## bixbyite In2O3, N in an interstitial position, charge +1, spin 1, about C1 symmetry, nucleus: In with 5 O at 2.07 to 2.22 Å and 1 N at 2.42 Å, 2.42 Å from the atom with the most spin
DD-PBE0 on HSE06 geometries results
¹¹⁵In nuclear quadrupole coupling constant: 138 MHz
spin density integrated over the atom's Voronoi cell: 0.019 electrons

## InGaZnO4 (space group P2/m), Mn on Ga's site, Ga and Zn ordered in rows, charge +2, spin 1, about Cs symmetry, nucleus: In with 6 O at 2.15 to 2.34 Å, 3.61 Å from the atom with the most spin
PBEsol on HSE06 geometries results
¹¹⁵In nuclear quadrupole coupling constant: 223 MHz
spin density integrated over the atom's Voronoi cell: 0.004 electrons

## monoclinic HfO2 (space group P21/c), In on Hf's site next to a vacancy of O, charge 0, spin 1/2, on the O site with 3 Hf at a mean 2.08 Å, about C1 symmetry, nucleus: In with 5 O at 2.12 to 2.32 Å, part of the defect and with the most spin
DD-PBE0 on HSE06 geometries results
remark: this charge is never the stable one
¹¹⁵In nuclear quadrupole coupling constant: -133 MHz
spin density integrated over the atom's Voronoi cell: 0.326 electrons